Relaxed structures from a DFT study of N on O's site near the interface of SiO2 on the polar faces of Al0.25Ga0.75N

They can include metastable forms and reference structures, such as a clean host or a free molecule. Learned potentials proposed many of the starting structures, and made any amorphous part.

A periodic cell (Al40Ga118H12N151O145Si66, charge -1), relaxed in HSE06:
532
Lattice="11.0371 11.4701 0 -11.9201 11.4701 0 0.8757 -0.6175 24.9292" pbc="T T T"
N -2.974 7.173 0.482
N -3.417 18.648 0.493
N 1.863 20.299 0.458
N -6.853 11.06 0.6
N -2.06 4.159 0.707
N 0.189 6.447 0.738
N -6.054 7.924 0.692
N 5.445 7.936 0.742
N 4.652 11.038 0.663
N -2.493 15.603 0.672
N 2.861 17.168 0.731
N -0.267 17.894 0.72
N 3.313 5.7 0.808
N 1.486 11.757 0.839
N 0.625 14.809 0.822
N -5.661 16.365 0.777
N 5.805 16.352 0.757
N 1.053 3.388 0.888
N -0.672 9.544 0.871
N -3.69 10.306 0.859
N 7.797 10.323 0.888
N -10.035 11.879 0.892
N -1.489 12.567 0.902
N -4.67 13.363 0.867
N 6.799 13.374 0.902
N -1.158 21.027 0.862
N -1.1 1.137 0.957
N -7.763 14.147 0.975
N 3.706 14.123 0.986
N 2.362 8.766 1.244
Ga -7.377 9.294 1.222
Ga -3.865 16.865 1.247
Ga -1.619 19.169 1.237
Ga -3.44 5.407 1.257
Ga -1.156 7.702 1.259
Ga -4.248 8.495 1.308
Ga 7.227 8.506 1.336
Al -10.42 10.057 1.295
Ga -8.168 12.311 1.334
Ga -0.739 16.13 1.329
Ga 1.49 18.489 1.277
Ga -2.456 2.4 1.433
Ga -0.304 4.704 1.359
Al 5.034 6.179 1.421
Ga 1.942 6.982 1.434
Ga 4.133 9.276 1.382
Al -1.963 10.824 1.42
Ga -5.118 11.546 1.354
Ga 6.365 11.554 1.397
Ga 3.318 12.265 1.364
Al 0.221 13.047 1.424
Ga -2.86 13.829 1.378
Ga 2.368 15.414 1.432
Al 4.586 17.634 1.38
Al 0.601 1.656 1.482
Ga 2.815 3.961 1.459
Al 1.091 9.994 1.461
Al 9.498 10.854 1.46
Ga -5.985 14.635 1.508
Ga 5.475 14.63 1.516
N -1.199 7.712 3.243
N -7.363 9.219 3.225
N -3.861 16.908 3.243
N -1.626 19.181 3.218
N 0.673 21.445 3.212
N 0.637 1.638 3.344
N -0.306 4.678 3.309
N -3.437 5.445 3.25
N 5.027 6.211 3.327
N -4.314 8.475 3.26
N 7.194 8.474 3.289
N -2.039 10.787 3.302
N 9.463 10.791 3.333
N -5.142 11.552 3.304
N 6.358 11.566 3.345
N -8.184 12.311 3.304
N 3.294 12.312 3.333
N 0.212 13.106 3.298
N -2.921 13.858 3.33
N -0.731 16.147 3.275
N 4.573 17.683 3.282
N 1.544 18.476 3.261
N 2.831 3.968 3.398
N 1.959 6.917 3.422
N 4.206 9.242 3.383
N 1.042 10.034 3.362
N 8.545 13.875 3.374
N -5.989 14.664 3.423
N 5.478 14.673 3.43
N 2.379 15.46 3.365
Al 2.397 8.745 3.775
Ga -2.078 4.208 3.938
Ga 0.157 6.46 3.937
Ga -2.959 7.216 3.902
Al -6.047 7.982 3.866
Al 5.465 7.976 3.932
Ga -0.72 9.499 3.915
Ga -3.814 10.269 3.909
Ga 7.676 10.267 3.936
Ga -6.895 11.011 3.922
Ga -9.961 11.792 3.887
Ga 1.514 11.807 3.94
Ga -1.571 12.578 3.911
Ga 9.894 12.591 3.943
Ga 0.601 14.892 3.936
Ga -2.51 15.662 3.912
Al -5.578 16.436 3.93
Al 5.887 16.442 3.926
Al 2.831 17.212 3.909
Ga -0.263 17.938 3.869
Ga -3.383 18.679 3.902
Al 1.953 20.222 3.886
Ga -1.125 20.961 3.868
Ga 1.044 3.434 3.962
Al 3.284 5.716 3.972
Ga 4.605 11.026 3.982
Ga -4.686 13.333 3.962
Ga 6.784 13.346 3.988
Ga -7.777 14.109 3.961
Ga 3.692 14.116 3.958
N -6.058 8.021 5.779
N 5.448 8.003 5.833
N 2.414 8.732 5.81
N -9.973 11.804 5.834
N -5.572 16.428 5.827
N 5.89 16.442 5.822
N 2.799 17.222 5.813
N -0.243 17.913 5.848
N 1.971 20.203 5.815
N -1.133 20.975 5.818
N 1.003 3.438 5.896
N -2.033 4.211 5.887
N 3.263 5.731 5.868
N 0.172 6.441 5.903
N -2.957 7.24 5.858
N -0.72 9.503 5.854
N -3.851 10.303 5.872
N 7.637 10.303 5.896
N -6.872 10.999 5.889
N 4.614 11.02 5.938
N 1.506 11.823 5.873
N -1.588 12.575 5.854
N 9.887 12.579 5.879
N -4.713 13.299 5.901
N 6.761 13.311 5.924
N -7.79 14.105 5.903
N 3.682 14.121 5.9
N 0.561 14.907 5.871
N -2.463 15.673 5.864
N -3.377 18.705 5.858
Al 1.94 6.982 6.404
Al -7.328 9.247 6.449
Al 4.145 9.243 6.434
Ga 1.071 10.013 6.432
Ga -2.924 13.858 6.447
Al -0.726 16.159 6.446
Al 1.494 18.447 6.419
Ga 0.626 1.618 6.479
Ga 2.792 3.943 6.471
Al -0.292 4.687 6.474
Ga -3.394 5.46 6.522
Ga 5.036 6.23 6.524
Ga -1.181 7.736 6.482
Ga -4.3 8.504 6.495
Ga 7.197 8.498 6.514
Ga -2.047 10.78 6.456
Ga 9.444 10.776 6.453
Al -5.146 11.55 6.479
Al 6.34 11.556 6.501
Ga -8.211 12.301 6.482
Ga 3.268 12.314 6.5
Ga 0.177 13.092 6.482
Ga 8.551 13.866 6.465
Ga -6.007 14.646 6.489
Ga 5.463 14.658 6.492
Ga 2.343 15.426 6.451
Ga -3.823 16.922 6.516
Ga 4.576 17.715 6.498
Ga -1.602 19.205 6.459
Ga 0.624 21.496 6.456
N 1.934 6.951 8.326
N -0.731 16.133 8.333
N 1.494 18.429 8.325
N 0.656 1.572 8.424
N 2.813 3.906 8.405
N -0.294 4.655 8.356
N -1.206 7.766 8.425
N -7.295 9.226 8.364
N 4.189 9.225 8.361
N -10.405 10.089 8.423
N 1.065 10.088 8.412
N -2.042 10.769 8.393
N 9.451 10.764 8.391
N -5.156 11.574 8.378
N 6.332 11.576 8.395
N -8.243 12.347 8.439
N 0.203 13.05 8.423
N -2.937 13.852 8.369
N 8.544 13.853 8.385
N -6.047 14.692 8.446
N 5.427 14.699 8.447
N 2.368 15.39 8.388
N -1.633 19.236 8.407
N -3.441 5.441 8.476
N 5.075 6.236 8.514
N -4.344 8.479 8.463
N 7.15 8.476 8.476
N 3.233 12.355 8.454
N -3.875 16.907 8.471
N 4.622 17.715 8.494
Ga 0.121 6.458 8.929
Ga 2.386 8.758 8.885
Al -7.797 14.14 8.938
Al 3.676 14.149 8.932
Ga -0.318 17.926 8.933
Ga 1.947 20.228 8.911
Ga 1.036 3.385 9.044
Ga -2.061 4.163 9.025
Ga 3.284 5.678 9.018
Ga -3.819 10.278 8.999
Ga 7.67 10.279 8.999
Ga -6.912 11.035 9.019
Ga 4.568 11.031 9.006
Al -9.96 11.834 9.046
Al 1.507 11.829 9.029
Ga -1.611 12.57 8.972
Ga 9.875 12.569 8.973
Ga -4.705 13.375 9.014
Ga 6.772 13.381 9.019
Ga 0.594 14.858 9.036
Ga -2.497 15.629 9.013
Ga 2.84 17.151 9.025
Ga -2.966 7.238 9.108
Al -6.052 8.004 9.148
Al 5.43 8.003 9.143
Ga -0.696 9.535 9.067
Al -5.591 16.416 9.14
Al 5.88 16.423 9.134
Ga -3.395 18.701 9.102
Ga -1.135 21.001 9.072
N 2.363 8.684 10.818
N -7.832 14.191 10.774
N 3.639 14.199 10.767
N 1.921 20.156 10.849
N -2.047 4.107 10.936
N 0.156 6.486 10.857
N -3.786 10.289 10.917
N 7.699 10.291 10.915
N -1.625 12.585 10.875
N 9.861 12.586 10.877
N -2.484 15.571 10.925
N -0.282 17.952 10.858
N 0.991 3.309 10.991
N 3.207 5.721 11.005
N -2.947 7.243 11.046
N -6.947 11.018 11.009
N 4.528 11.02 11.004
N 1.533 11.848 10.981
N -9.93 11.854 10.999
N -4.663 13.382 10.964
N 6.813 13.387 10.964
N 0.549 14.776 10.982
N 2.764 17.191 11.009
N -3.377 18.705 11.043
Al 1.88 6.953 11.13
N -6.136 8.077 11.142
N 5.348 8.079 11.136
N -0.651 9.576 11.069
N -5.606 16.4 11.106
N 5.868 16.408 11.095
N -1.09 21.045 11.073
Al 1.437 18.42 11.159
Ga 3.336 12.458 11.423
Ga -0.281 4.678 11.524
Ga -2.044 10.827 11.527
Ga 9.437 10.83 11.528
Ga -5.127 11.582 11.508
Ga 6.35 11.585 11.496
Ga -8.119 12.464 11.482
Al 0.102 13.004 11.548
Al -2.899 13.837 11.546
Al 8.578 13.838 11.544
Ga -0.722 16.14 11.52
Al 0.549 1.54 11.556
Ga 2.752 3.895 11.639
Al 3.938 9.328 11.622
Ga -10.302 10.045 11.557
Ga 1.178 10.035 11.557
Ga -6.098 14.548 11.566
Ga 5.378 14.558 11.563
Ga 2.306 15.36 11.645
Ga -3.323 5.41 11.659
Ga -1.144 7.736 11.728
Ga -4.261 8.541 11.681
Ga 7.223 8.538 11.665
Al -7.535 9.331 11.652
Ga -3.758 16.873 11.658
Ga -1.584 19.203 11.733
Ga 4.967 6.221 11.793
Ga 4.526 17.688 11.799
O -6.841 13.459 13.021
O 4.654 13.533 13.022
O -8.788 9.721 13.112
O 2.622 9.71 13.063
O 0.232 0.959 13.174
H 2.812 3.8 13.163
H -0.946 7.859 13.247
O -0.215 12.421 13.167
O -2.611 13.609 13.238
O 8.863 13.606 13.236
H 2.357 15.262 13.17
O -0.12 5.176 13.256
O -4.997 11.407 13.278
O 6.494 11.384 13.261
O -0.55 16.62 13.256
H -1.365 19.317 13.251
O -2.809 5.281 13.381
O -3.969 8.926 13.45
O 7.556 8.91 13.428
O -3.235 16.717 13.376
O 4.938 6.108 13.627
O 4.504 17.544 13.631
O -2.411 11.048 13.724
O 9.085 11.047 13.72
Si -1.63 12.554 13.944
Si 9.85 12.561 13.944
Si -3.995 10.42 14.026
Si 7.508 10.401 14.004
Si -1.42 5.271 14.185
Si -1.849 16.708 14.187
Si -6.727 13.754 14.626
Si 4.769 13.818 14.619
O 3.25 7.746 14.706
Si -8.488 9.286 14.698
Si 2.947 9.32 14.652
O 2.812 19.176 14.685
O 4.317 10.142 14.816
O -5.564 14.903 14.769
O 5.92 14.973 14.781
Si 4.108 6.392 14.976
O -7.114 10.065 14.951
Si 3.674 17.831 14.979
O -8.208 14.193 15.104
O -1.334 4.029 15.209
O 2.98 5.244 15.238
O -1.42 6.581 15.175
O 3.291 14.203 15.159
O -1.759 15.478 15.224
O 2.532 16.7 15.246
O -1.854 18.021 15.172
O -0.861 1.482 15.476
O -4.577 10.49 15.545
O 6.893 10.458 15.508
O 5.239 12.553 15.478
O -1.301 12.932 15.478
O 1.141 3.254 15.647
O -6.321 12.507 15.555
O 1.78 9.615 15.734
Si 5.361 10.975 15.729
O 0.707 14.696 15.704
Si 2.676 3.752 15.789
O -9.621 9.564 15.82
Si 2.236 15.222 15.835
O -3.756 5.623 15.909
Si -6.113 10.942 15.863
O -4.205 17.068 15.882
Si -0.42 2.978 15.985
Si -0.863 14.419 16.01
Si -4.829 15.556 16.065
Si 6.668 15.579 16.086
O 5.013 6.58 16.346
Si -2.563 6.699 16.291
Si -3.011 18.143 16.274
O -6.462 6.561 16.354
O -2.904 8.285 16.527
O 8.605 8.271 16.495
O -0.696 9.774 16.558
O -1.027 21.115 16.628
O -3.805 14.497 16.729
O 7.696 14.513 16.733
Si 0.821 9.421 17.047
O -6.022 15.739 17.148
O 4.844 10.679 17.209
O 5.485 15.741 17.186
Si 0.493 20.866 17.158
Si 9.441 9.397 17.323
Si -2.097 9.451 17.328
O 2.974 3.743 17.356
O -6.573 10.62 17.37
O 2.518 15.273 17.404
O -0.849 3.096 17.553
O -3 10.762 17.645
O 8.604 10.765 17.578
O -1.323 14.52 17.572
Si 5.533 5.754 17.674
O -2.043 6.207 17.742
O 0.804 7.895 17.661
Si 5.119 17.231 17.691
O -2.512 17.66 17.735
O 0.599 19.412 17.912
Si -2.4 2.995 18.061
Si -2.88 14.446 18.068
O -10.097 10.54 18.237
O 1.315 10.494 18.18
O -4.591 6.287 18.513
O 6.858 6.271 18.501
Si 3.04 4.603 18.699
O 4.315 5.608 18.717
Si 4.914 11.145 18.74
O 1.712 5.533 18.795
O -1.623 8.987 18.809
O 8.482 13.077 18.846
Si 2.647 16.089 18.769
O 3.917 17.101 18.754
O -2.099 20.387 18.824
Si -3.073 5.794 18.922
Si -6.599 11.066 18.923
Si 8.018 11.543 18.897
O -3.082 13.077 18.877
Si -3.544 17.254 18.916
Si 1.241 7.07 19.017
Si -3.519 11.539 18.989
O 6.438 11.505 19.038
O 4.047 12.492 18.99
O 1.345 17.025 18.978
O -2.897 4.184 19.059
O -7.509 12.402 19.103
O -3.373 15.645 19.054
O -5.088 11.469 19.248
Si 0.894 18.548 19.28
O 2.542 7.898 19.46
O 4.414 9.84 19.543
Si 1.202 11.067 19.713
O 3.246 3.449 19.803
O -7.098 9.779 19.795
Si -10.304 11.092 19.762
O 2.87 14.912 19.841
O 1.684 12.592 19.93
O 2.027 1.168 19.972
Si 3.136 13.332 20.048
O 2.127 19.29 20.012
Si -8.426 13.346 20.075
O 0.071 6.948 20.162
Si 9.879 9.843 20.16
Si -1.554 9.882 20.167
O 8.583 10.786 20.214
O -0.326 10.918 20.18
O 11.118 10.869 20.163
O -2.589 6.518 20.273
Si 3.242 9.063 20.317
O -2.86 10.807 20.274
O -3.063 17.971 20.271
O -0.394 18.382 20.271
Si -8.264 9.121 20.718
O 2.107 10.153 20.686
O -9.414 10.252 20.813
Si -1.296 7.155 21.016
Si -1.795 18.604 21.052
O -1.454 8.743 21.285
O -1.952 20.197 21.301
O 3.928 13.321 21.449
O -7.661 13.378 21.492
O 3.773 8.338 21.623
O 5.365 11.202 22.126
O -6.117 11.288 22.111
O -7.865 8.675 22.232
O -1.38 6.502 22.527
Si 4.823 12.629 22.589
Si -6.732 12.679 22.596
O -1.897 17.942 22.554
O 1.744 7.275 23.128
Si 3.183 8.007 23.087
O -5.378 8.65 23.181
O 6.186 8.676 23.18
O 4.925 15.678 23.233
O -0.001 4.358 23.318
O 5.416 4.528 23.278
O 1.214 11.7 23.334
O 6.02 13.434 23.339
O -0.462 15.805 23.267
O 1.125 18.779 23.26
O -1.241 1.965 23.383
O -2.678 4.15 23.419
O -4.093 6.253 23.389
O -1.477 13.362 23.365
O -5.616 13.555 23.366
O -3.139 15.443 23.375
O 2.323 16.161 23.362
O 1.545 0.872 23.531
O 2.766 4.605 23.463
O 7.361 6.308 23.453
Ga -5.475 10.394 23.532
O -2.801 8.313 23.573
O 8.748 8.375 23.595
O -1.16 10.28 23.646
Ga 6.005 10.391 23.602
O -3.725 10.901 23.598
O 7.755 10.946 23.648
O 4.228 18.085 23.557
Si 2.264 19.848 23.566
Ga 1.258 5.601 23.71
Si -2.525 6.729 23.662
N 4.394 6.895 23.688
O 2.963 9.556 23.687
O -9.467 9.858 23.706
O 10.328 10.379 23.654
O -7.81 12.125 23.742
Ga 6.59 15.193 23.731
Ga -4.925 15.283 23.748
Ga 0.765 17.041 23.695
Si -3.003 18.265 23.698
Si -1.243 3.502 23.82
Si -5.331 7.241 23.845
Ga -0.498 11.945 23.85
O 3.716 12.174 23.754
Si -1.671 14.897 23.781
Ga -0.202 0.618 23.907
Si 4.153 5.213 23.939
Si 6.064 7.29 23.892
Si 3.773 16.545 23.86
Si -2.634 9.832 24.021
Si 2.523 11.095 24.001
Si 8.86 9.89 24.051
Si -9.21 11.412 24.066
H 1.564 14.227 24.731
H 1.975 2.78 24.794
H 0.209 9 24.778
H -3.838 12.717 24.774
H 7.637 12.708 24.808
H -0.342 20.516 24.774
H 4.652 13.514 24.901
H -6.788 13.575 24.89
